rev-vdW-DF2 gives SiH2(NHtBu)2 adsorbed on TiN(111), with a full layer of O in the places of the next N (adsorbed as the whole molecule, 0.68 per square nanometre) (remark: an idealized termination; at best metastable, as a reacted form is lower in r2SCAN+rVV10; a bond of the surface opens) a shortest interfacial N-Ti bond, adsorbate N to substrate Ti of 2.13 Å.